First-principles data

| formula | case | theory | remark | surface energy σ [J/m²] |
|---|---|---|---|---|
| Zintl phase sodium thallide(001) slab | 9.6 Å thick layer | r2SCAN+SOC | doubtful: it includes the strain energy of another functional's geometry | 0.44 |